Computed values

crystal, space group, system, functional, nearest-neighbor distance averaged over all atoms [Å], vertical distance between the film's topmost and bottommost nuclei [Å], minimum distance between any two atoms [Å]
V3C2 (010) surface, "Cmcm, #63", slab thickness = 18.6 Å, r2SCAN, 1.985, 17.70, 1.916
WPtNi2, I-4m2, "(100) surface, 7.3 Å film", r2SCAN, 2.495, 5.489, 2.425